{"formula": "Ti(OiPr)4 adsorbed on bare Ir(111)", "case": "molecularly adsorbed at 0.63 per nm²", "xc": "vdW-DF2", "shortest bond from adsorbate O to surface Ir [Å]": 2.43}
{"formula": "O2 adsorbed on Al/Ir-terminated IrAl(110)", "xc": "rev-vdW-DF2", "remark": "some starts fell apart, so it may be short-lived", "shortest bond from adsorbate O to surface Ir [Å]": 2.19, "shortest bond from adsorbate O to surface Al [Å]": 1.79, "O-O bond length within the adsorbate [Å]": 1.48}